Computed values

With r2SCAN+rVV10 with HSE06 band edges, we obtain for the R-3m RbTmO2(10-11)/I-42d CuGaSe2(110) heterointerface (remark: 4f levels left out) a valence-band edge of RbTmO2 above that of CuGaSe2 of -1.80 eV and a conduction-band edge of RbTmO2 above that of CuGaSe2 of 1.95 eV.

With r2SCAN+rVV10 with HSE06 band edges, we obtain for the Fd-3m Mg2GeO4(111)/Pn-3m Cu2O(111) heterointerface a valence-band edge of Mg2GeO4 above that of Cu2O of -3.04 eV and a conduction-band edge of Mg2GeO4 above that of Cu2O of 0.255 eV.

With r2SCAN+rVV10 with HSE06 band edges, we obtain for the I4/mmm Ca4Sb2O(001)/I41/amd YPO4(110) heterointerface a valence-band edge of Ca4Sb2O above that of YPO4 of 5.02 eV and a conduction-band edge of Ca4Sb2O above that of YPO4 of -1.49 eV.

Calculations on the R-3m KYS2(0001)/P63/mmc MoTe2(0001) heterointerface with r2SCAN+rVV10 with HSE06 band edges yield a valence-band edge of KYS2 above that of MoTe2 of 0.671 eV and a conduction-band edge of KYS2 above that of MoTe2 of 2.71 eV.

With r2SCAN+rVV10 with HSE06 band edges, we obtain for Pm-3m CsBr(110) on Fm-3m Xe(110) a valence-band edge of CsBr above that of Xe of 2.02 eV and a conduction-band edge of CsBr above that of Xe of 0.613 eV.

With r2SCAN+rVV10 with HSE06 band edges, we obtain for the R-3m RbHoSe2(0001)/I-42m Cu2CdSnTe4(101) heterointerface (remark: 4f levels left out) a valence-band edge of RbHoSe2 above that of Cu2CdSnTe4 of 0.0866 eV and a conduction-band edge of RbHoSe2 above that of Cu2CdSnTe4 of 2.14 eV.

With r2SCAN+rVV10 with HSE06 band edges, we obtain for the Ibam SiS2(010)/P-4m2 InGaSb2(001) [zincblende (100)] heterointerface a valence-band edge of SiS2 above that of InGaSb2 of -2.76 eV and a conduction-band edge of SiS2 above that of InGaSb2 of 1.01 eV.

Calculations on the Pnma K2SO4(001)/P42/mnm SnO2(101) heterointerface, coincidence cell 2 with r2SCAN+rVV10 with HSE06 band edges yield a valence-band edge of K2SO4 above that of SnO2 of -0.165 eV and a conduction-band edge of K2SO4 above that of SnO2 of 4.56 eV.